Calculated properties

We ran DFT (PBEsol) on tetragonal KLaO6Zr2 [I-42m, No. 121] (under biaxial strain of -3.6% in the (001) plane) and found that its hole mass (harmonic mean over directions) is 1.284 m_e, its energy relative to the unstrained cell is 34.68 meV/atom and its mean in-plane stress, positive in tension is -11.43 GPa.

When a nanosheet of SSeW (+4% uniaxial strain along the shortest lattice vector, other dimensions fixed) is calculated with GLLB-SC, the hole mass (harmonic mean over directions) is 1.650 m_e.

When monoclinic O2SSeSr2 [Cc, No. 9] (under biaxial strain of +1% in the (001) plane) is calculated with PBE+D4, the hole mass (harmonic mean over directions) is 1.639 m_e, the energy relative to the unstrained cell is 1.295 meV/atom and the mean in-plane stress, positive in tension is 0.950 GPa.

When Ti3GeO8 [P2] is calculated with LAK, the hole mass (harmonic mean over directions) is 1.630 m_e.

When monoclinic BCsSe3 [P2_1/c, No. 14] ([010] axis strained uniaxially by -1%) is calculated with DFT (PBEsol) (remark: doubtful), the hole mass (harmonic mean over directions) is 1.027 m_e.

When monoclinic HfO6SiSn [P2, No. 3] (with the lattice vectors of SnGeSiO6) is calculated with DFT (PBE) (remark: doubtful), the hole mass (harmonic mean over directions) is 2.041 m_e.

We ran TPSS on trigonal ordered Sc0.25Al0.75N [P3m1, No. 156] (under an applied pressure of 8 GPa) and found that its hole mass (harmonic mean over directions) is 1.312 m_e.

When monoclinic Al2GaInS6 [Cm, No. 8] is calculated with r2SCAN meta-GGA (remark: doubtful), the hole mass (harmonic mean over directions) is 1.022 m_e.

When NaMnF3 [Pm-3m] is calculated with DFT (PBE) (remark: not the ground state; doubtful: the gap is so narrow that the bands may be inverted), the hole mass (harmonic mean over directions) is 1.211 m_e.

We ran DFT (PBEsol) on tetragonal ordered Hf0.25Zr0.75O2 [I-42m, No. 121] (under biaxial strain of +1.6% in the (110) plane) and found that its hole mass (harmonic mean over directions) is 1.335 m_e.

When hexagonal AlC2Nb [P6_3mc, No. 186] (with the lattice vectors of GaNbC2) is calculated with DFT (PBE) (remark: doubtful), the hole mass (harmonic mean over directions) is 0.802 m_e.

When delafossite CuN2Ta is calculated with TPSS, the hole mass (harmonic mean over directions) is 0.326 m_e.